First-principles data

reaction 2 Ni(acac)2(g) + 7 AlH3(N(CH3)3)(g) → Ni2Al3(s) + 4 AlH2(acac)(g) + 7 N(CH3)3(g) + 13/2 H2(g), acac: acetylacetonate; rev-vdW-DF2 (remark: this method missed its lab check, putting depositions too far uphill); ΔE_elec of reaction -8.35 eV; Gibbs free energy change at 200 °C for gaseous reactants and products each at 1 bar -14.06 eV; Gibbs free energy change at 300 °C for gaseous reactants and products each at 1 bar -15.15 eV; Gibbs free energy change at 400 °C for gaseous reactants and products each at 1 bar -16.24 eV
the reaction MoCp(CO)2(NO)(g) + 1/12 N2H4(g) → Mo(s) + 5/6 CpH(g) + 17/6 CO(g) + 7/12 N2(g) + 1/6 H2O(g); RPBE//rev-vdW-DF2 (remark: this method missed its lab check, putting depositions too far uphill); ΔE_elec of reaction 1.40 eV; Gibbs free energy change at 200 °C for gaseous reactants and products each at 1 bar -1.19 eV; Gibbs free energy change at 300 °C for gaseous reactants and products each at 1 bar -1.68 eV; Gibbs free energy change at 400 °C for gaseous reactants and products each at 1 bar -2.17 eV
deposition of solid W from gaseous WCl6 and HCHO by WCl6 + 3 HCHO → W + 3 CO + 6 HCl, with all other species gaseous; RPBE//rev-vdW-DF2 (remark: this method missed its lab check, putting depositions too far uphill); ΔE_elec of reaction 1.80 eV; Gibbs free energy change at 200 °C for gaseous reactants and products each at 1 bar -2.07 eV; Gibbs free energy change at 300 °C for gaseous reactants and products each at 1 bar -2.77 eV; Gibbs free energy change at 400 °C for gaseous reactants and products each at 1 bar -3.47 eV
reaction Ru(cymene)(chd)(g) → Ru(s) + cymene(g) + C6H6(g) + H2(g), chd: 1,3-cyclohexadiene, cymene: p-cymene; optB88-vdW//rev-vdW-DF2 (remark: this method missed its lab check, putting depositions too far uphill); ΔE_elec of reaction -1.01 eV; Gibbs free energy change at 200 °C for gaseous reactants and products each at 1 bar -2.74 eV; Gibbs free energy change at 300 °C for gaseous reactants and products each at 1 bar -3.05 eV; Gibbs free energy change at 400 °C for gaseous reactants and products each at 1 bar -3.36 eV
reaction Ir(MeCp)(cod)(g) + 9/2 CH3CH(CH3)OH(g) → Ir(s) + 9/2 CH3C(CH2)OH(g) + 7 C2H4(g), cod: 1,5-cyclooctadiene; r2SCAN+rVV10//rev-vdW-DF2 (remark: this method missed its lab check, putting depositions too far uphill); ΔE_elec of reaction 7.79 eV; Gibbs free energy change at 200 °C for gaseous reactants and products each at 1 bar 2.02 eV; Gibbs free energy change at 300 °C for gaseous reactants and products each at 1 bar 0.95 eV; Gibbs free energy change at 400 °C for gaseous reactants and products each at 1 bar -0.11 eV
the reaction NiCp2(g) + 20 H2O(g) → Ni(s) + 10 CO2(g) + 25 H2(g); rev-vdW-DF2 (remark: this method missed its lab check, putting depositions too far uphill); ΔE_elec of reaction 6.92 eV; Gibbs free energy change at 200 °C for gaseous reactants and products each at 1 bar -4.23 eV; Gibbs free energy change at 300 °C for gaseous reactants and products each at 1 bar -5.66 eV; Gibbs free energy change at 400 °C for gaseous reactants and products each at 1 bar -7.15 eV
reaction Cu(dmap)2(g) + 3 AlH(CH3)2(g) → CuAl(s) + 2 Al(CH3)3(g) + 2 Hdmap(g) + 1/2 H2(g), Hdmap: 1-dimethylamino-2-propanol, dmap: 1-dimethylamino-2-propoxide; optB88-vdW//rev-vdW-DF2 (remark: this method missed its lab check, putting depositions too far uphill); ΔE_elec of reaction -2.96 eV; Gibbs free energy change at 200 °C for gaseous reactants and products each at 1 bar -3.01 eV; Gibbs free energy change at 300 °C for gaseous reactants and products each at 1 bar -3.07 eV; Gibbs free energy change at 400 °C for gaseous reactants and products each at 1 bar -3.13 eV
balanced reaction 4 TiF4 + 6 SiH2Cl2 → TiSi2 + 3 TiCl4 + 4 SiF4 + 6 H2 (solid TiSi2, all other species gaseous); rev-vdW-DF2 (remark: this method missed its lab check, putting depositions too far uphill); ΔE_elec of reaction -4.73 eV; Gibbs free energy change at 200 °C for gaseous reactants and products each at 1 bar -5.54 eV; Gibbs free energy change at 300 °C for gaseous reactants and products each at 1 bar -5.67 eV; Gibbs free energy change at 400 °C for gaseous reactants and products each at 1 bar -5.83 eV